First-principles data

r²SCAN gives Ti5TaIn2 (I4/mmm, No. 139) an average Bader volume of Ti of 13.6 Å³, an average Bader volume of Ta of 27.2 Å³ and an average Bader volume of In of 25.4 Å³.

r²SCAN gives ScFePd4Ga2 (P4/mmm, No. 123) an average Bader volume of Sc of 9.8 Å³, an average Bader volume of Fe of 11.0 Å³, an average Bader volume of Pd of 18.1 Å³ and an average Bader volume of Ga of 13.4 Å³.

r²SCAN+rVV10 gives SrSn4Se5 (Immm) an average Bader volume of Sr of 19.1 Å³, an average Bader volume of Sn of 24.0 Å³ and an average Bader volume of Se of 32.4 Å³.

r²SCAN gives La2Ni4PdGe3 (P-4m2, No. 115) an average Bader volume of La of 20.4 Å³, an average Bader volume of Ni of 14.4 Å³, an average Bader volume of Pd of 18.6 Å³ and an average Bader volume of Ge of 18.1 Å³.

r²SCAN gives MnAgZn6 (P4/mmm, No. 123) an average Bader volume of Mn of 12.9 Å³, an average Bader volume of Ag of 17.6 Å³ and an average Bader volume of Zn of 14.1 Å³.

r²SCAN predicts that Ba5InSi2 (I4/mcm) has an average Bader volume of Ba of 35.5 Å³, an average Bader volume of In of 67.7 Å³ and an average Bader volume of Si of 40.4 Å³.

r²SCAN predicts that HfTa2Ga4 (I4/mmm, No. 139) has an average Bader volume of Hf of 15.9 Å³, an average Bader volume of Ta of 16.2 Å³ and an average Bader volume of Ga of 17.3 Å³.

r²SCAN predicts that α-PbO2-type GeO2 has an average Bader volume of Ge of 6.0 Å³ and an average Bader volume of O of 10.7 Å³.

r²SCAN+rVV10 predicts that Y5AsTe4 (I4/mmm, No. 139) has an average Bader volume of Y of 17.2 Å³, an average Bader volume of As of 36.0 Å³ and an average Bader volume of Te of 39.7 Å³.

r²SCAN gives WPt (Pmma, No. 51) an average Bader volume of W of 13.6 Å³ and an average Bader volume of Pt of 16.9 Å³.

r²SCAN gives Mn2Pd5Zn (Pbam, No. 55) an average Bader volume of Mn of 10.9 Å³, an average Bader volume of Pd of 16.8 Å³ and an average Bader volume of Zn of 11.4 Å³.

r²SCAN predicts that Sr2EuV2O8 (R-3m) has an average Bader volume of Sr of 16.1 Å³, an average Bader volume of Eu of 18.2 Å³, an average Bader volume of V of 7.3 Å³ and an average Bader volume of O of 14.6 Å³.

r²SCAN+rVV10 predicts that K4AuBr2Cl (P2/m) has an average Bader volume of K of 21.7 Å³, an average Bader volume of Au of 49.5 Å³, an average Bader volume of Br of 47.0 Å³ and an average Bader volume of Cl of 41.2 Å³.

r²SCAN predicts that Co2P (Pm) has an average Bader volume of Co of 9.6 Å³ and an average Bader volume of P of 12.5 Å³.

r²SCAN predicts that MgAg2In (P6_3/mmc, No. 194) has an average Bader volume of Mg of 7.2 Å³, an average Bader volume of Ag of 24.9 Å³ and an average Bader volume of In of 23.4 Å³.

r²SCAN+U gives V3OF5 (C2/m, No. 12) an average Bader volume of V of 9.6 Å³, an average Bader volume of O of 14.2 Å³ and an average Bader volume of F of 12.8 Å³.

r²SCAN predicts that CsGa(SeO4)2 (C2/m, No. 12) has an average Bader volume of Cs of 36.2 Å³, an average Bader volume of Ga of 6.8 Å³, an average Bader volume of Se of 8.3 Å³ and an average Bader volume of O of 15.8 Å³.

r²SCAN predicts that La4MgRu2 (P1, No. 1) has an average Bader volume of La of 30.3 Å³, an average Bader volume of Mg of 26.7 Å³ and an average Bader volume of Ru of 30.4 Å³.

r²SCAN+U gives BaCrF4 (I4/mcm, No. 140) an average Bader volume of Ba of 23.6 Å³, an average Bader volume of Cr of 13.4 Å³ and an average Bader volume of F of 15.8 Å³.

r²SCAN predicts that AuSn5P4 (I4/mmm, No. 139) has an average Bader volume of Au of 25.1 Å³, an average Bader volume of Sn of 19.8 Å³ and an average Bader volume of P of 23.4 Å³.

r²SCAN predicts that Mn2Ni4Zn3 (P-3m1, No. 164) has an average Bader volume of Mn of 10.9 Å³, an average Bader volume of Ni of 12.7 Å³ and an average Bader volume of Zn of 11.9 Å³.

r²SCAN gives BaNiSi (P2_13, No. 198) an average Bader volume of Ba of 26.2 Å³, an average Bader volume of Ni of 18.9 Å³ and an average Bader volume of Si of 22.6 Å³.

r²SCAN+rVV10 predicts that Ba5SiBi2 (Pnma) has an average Bader volume of Ba of 33.1 Å³, an average Bader volume of Si of 49.0 Å³ and an average Bader volume of Bi of 59.7 Å³.

r²SCAN gives ScRu4Sn3 (I4/mmm, No. 139) an average Bader volume of Sc of 9.7 Å³, an average Bader volume of Ru of 18.3 Å³ and an average Bader volume of Sn of 15.7 Å³.

r²SCAN+rVV10 predicts that ordered Cs0.4Na0.2Li0.4I (C2/m, No. 12) has an average Bader volume of Cs of 40.0 Å³, an average Bader volume of Na of 10.4 Å³, an average Bader volume of Li of 4.1 Å³ and an average Bader volume of I of 58.0 Å³.

r²SCAN+U gives Li4FeAsO6 (C2, No. 5) an average Bader volume of Li of 2.9 Å³, an average Bader volume of Fe of 7.4 Å³, an average Bader volume of As of 5.9 Å³ and an average Bader volume of O of 13.1 Å³.

r²SCAN+rVV10 predicts that Hg3GaAsSCl4 (P6_3mc, No. 186) has an average Bader volume of Hg of 27.8 Å³, an average Bader volume of Ga of 10.6 Å³, an average Bader volume of As of 26.3 Å³, an average Bader volume of S of 25.9 Å³ and an average Bader volume of Cl of 30.7 Å³.

r²SCAN predicts that Cs3VO(CO3)(O2)2 (Cm, No. 8) has an average Bader volume of Cs of 35.8 Å³, an average Bader volume of V of 6.5 Å³, an average Bader volume of C of 3.6 Å³ and an average Bader volume of O of 15.8 Å³.

r²SCAN gives Ta4Rh5Ga (Pmmm) an average Bader volume of Ta of 13.6 Å³, an average Bader volume of Rh of 17.2 Å³ and an average Bader volume of Ga of 12.6 Å³.

r²SCAN gives Ba3TiTa4O15 (Pc, No. 7) an average Bader volume of Ba of 22.3 Å³, an average Bader volume of Ti of 7.1 Å³, an average Bader volume of Ta of 9.0 Å³ and an average Bader volume of O of 13.7 Å³.

r²SCAN+rVV10 gives Cu3SbTe4 (Pmn2_1, No. 31) an average Bader volume of Cu of 16.7 Å³, an average Bader volume of Sb of 29.5 Å³ and an average Bader volume of Te of 34.8 Å³.

r²SCAN+U gives Mo2O5 (I-4, No. 82) an average Bader volume of Mo of 10.1 Å³ and an average Bader volume of O of 14.4 Å³.